Computed values

Q: What does r2SCAN+U+rVV10 shifted to the HSE06 gap give for V2O2IBr (Pmm2)?
A: The n (E ∥ a, λ = 589 nm) is 2.69, the real part of the refractive index for E ∥ b at 589 nm is 2.25 and the refractive index along the c axis at 589 nm is 2.39.

Task: estimate the DFT-r2SCAN result for Au₇Zn₅ (#12).
Answer: shortest Au–Zn bond length 2.62 Å

Q: What does r2SCAN shifted to the HSE06 gap give for ZnPdScO₄ (#15)?
A: The refractive index in the long-wavelength limit is 2.39, the ε∞ is 5.71, the optical constant n at 589 nm is 2.79, the birefringence in the long-wavelength limit is 0.112, the birefringence at a wavelength of 589 nm is 0.520 and the direct-transition absorption onset at α = 1 × 10⁴ cm⁻¹ is 2.17 eV.

Task: estimate the DFT-r2SCAN result for Cs₂HgCdF₆ (#225).
Answer: splitting of the top two valence bands 0.00 eV